First-principles data

crystal  symmetry  functional  spin polarisation of a current along its best direction [%]  largest altermagnetic splitting [eV]  mean altermagnetic splitting [eV]  lead of the best altermagnetic order over the best other [meV per magnetic atom]
Ba3NiO4  R3c  r²SCAN+U  0.0  0.00  0.000  -0.4
Li2OsO4  P-421m  r2SCAN meta-GGA  0.0  0.00  0.000  0.0
hexagonal Cs3V2Br9  P6_3/mmc  r²SCAN+U+rVV10  0.0  0.00  0.000  -0.8
Li4RhO4  P42/mnm  r2SCAN meta-GGA  0.0  0.00  0.000  -6.6